Simulation summary

WC run on tetragonal RbLi2F3 in I4/mmm, (100) face, 7.7 Å thick film finished: valence band maximum below the vacuum level = 6.79 eV